Simulation summary

Compound  Space group  Functional  Result  observed
Cu3Al2Se4Br  I-4m2  HSE06+D3  calculated direct band gap 2.03 eV; density 5.01 g/cc; E_compound − E_competing phases 29 meV atom⁻¹  -
AsO₃Tl  #148  hybrid DFT (HSE06)  calculated direct band gap 3.38 eV  -
S₃SnZn  #36  hybrid DFT (HSE06)  calculated direct band gap 1.05 eV  -
pyrochlore scandium pyrogermanate  -  hybrid DFT (HSE06)  calculated direct band gap 5.71 eV  -
F₄SnZn  #15  DFT (r2SCAN)  calculated direct band gap 3.67 eV  -
sulvanite-type copper tantalum sulfide  #215  hybrid DFT (HSE06)  calculated direct band gap 3.43 eV  -
LiOH (lithium hydroxide)  #129  DFT (r2SCAN)  calculated direct band gap 4.86 eV  -
KPSr  #62  hybrid DFT (HSE06)  calculated direct band gap 2.28 eV  -
defect chalcopyrite HgGa2S4  I-4  hybrid DFT (HSE06)  calculated direct band gap 2.66 eV  smallest direct gap 2.84 eV (thiogallate, 300 K, optical)
BGe₃H₄NO₈  #2  hybrid DFT (HSE06)  calculated direct band gap 5.33 eV  -
GeCl4  P21/c  hybrid DFT (HSE06)  calculated direct band gap 5.62 eV  -
TlBiCl6  P312  hybrid DFT (HSE06)  calculated direct band gap 3.16 eV  -
Na₂SO₃ (sodium sulfite)  #147  DFT (r2SCAN)  calculated direct band gap 5.67 eV  -
CsPZn  #194  hybrid DFT (HSE06)  calculated direct band gap 1.48 eV  -
CdCuI₃  #164  optB86b-vdW  calculated direct band gap 1.18 eV  -
AlCa₂O₆Ta  #148  hybrid DFT (HSE06)  calculated direct band gap 5.89 eV  -